Computed values

ordered Mg$_{0.5}$Cd$_{0.25}$Zn$_{0.25}$Se in Pm by PBEsol → average electron effective mass 0.12 m_0
Na$_2$GeO$_3$ in Cmc2$_1$, (001) plane strained biaxially by +1.5% by PBE → average electron effective mass 0.43 m_0
Ba2ScTaO6 in P4/mmm, -3.6% biaxial strain in the (001) plane by PBEsol (remark: doubtful) → average electron effective mass 0.41 m_0
Ba2TiSnO6 in Amm2 by optB88-vdW → average electron effective mass 0.41 m_0
Al$_3$In$_3$P$_2$As$_4$ in Cm, (010) plane strained biaxially by -0.8% by PBEsol+D3 → average electron effective mass 0.08 m_0
Ta$_2$O$_5$ in Pmm2, (001) plane strained biaxially by +3.6% by PBEsol → average electron effective mass 0.54 m_0
Na$_2$Si$_2$O$_5$ in I4$_1$/a by PBEsol → average electron effective mass 0.52 m_0
Hf$_2$LaKO$_6$ in P4/mmm by r2SCAN (remark: doubtful) → average electron effective mass 0.62 m_0
In$_3$I$_2$Br in P$\bar{6}$m2 by PBE → average electron effective mass 0.21 m_0
Al$_2$BN$_3$ in P3m1 by SCAN (remark: doubtful) → average electron effective mass 0.65 m_0
Cd2As3I in C2/c, +4.5% biaxial strain in the (001) plane, other dimensions held by PBE → average electron effective mass 0.29 m_0
orthorhombic LuLaO$_3$ by r2SCAN → average electron effective mass 2.04 m_0
HfAl$_2$CaO$_6$ in P4/mmm, keeping the SrAl$_2$HfO$_6$ lattice by PBE → average electron effective mass 0.60 m_0
trigonal Te in P3$_1$21, +2% equibiaxial strain in (0001), other strain components zero by PBE (remark: doubtful: the gap is so narrow that the bands may be inverted) → average electron effective mass 0.06 m_0; vs experiment: unstrained Te (P3121): electron mass = 0.08 m_e (density-of-states)
Mg$_3$P$_2$ in P$\bar{3}$m1 by r2SCAN → average electron effective mass 0.34 m_0
Ba2ZrPbO6 in P4/mmm by PBEsol → average electron effective mass 0.20 m_0
MgTe$_3$ in P$\bar{4}$2$_1$m by r2SCAN → average electron effective mass 0.30 m_0
SnGeBi2Te5 in R3m by LDA (VWN) (remark: doubtful: the gap is so narrow that the bands may be inverted) → average electron effective mass 0.18 m_0
In4Se3S in Pm by PBE+D3(BJ) → average electron effective mass 0.08 m_0
α-CaF$_2$, at 2.5 gigapascals by GLLB-SC → average electron effective mass 0.62 m_0
ordered Sn$_{0.5}$Si$_{0.5}$O$_2$ in Fmmm by r2SCAN → average electron effective mass 0.56 m_0
alpha-Si$_3$N$_4$ in P31c, -1.5% strain along [0001], no Poisson relaxation by PBEsol → average electron effective mass 0.67 m_0; vs experiment: Si3N4 (amorphous): electron mass = 0.5 m_e (film, approximate value)
thortveitite-type In$_2$Ge$_2$O$_7$, at 5 gigapascals by PBEsol → average electron effective mass 0.23 m_0
hexagonal GeO$_2$ by LDA+U → average electron effective mass 0.43 m_0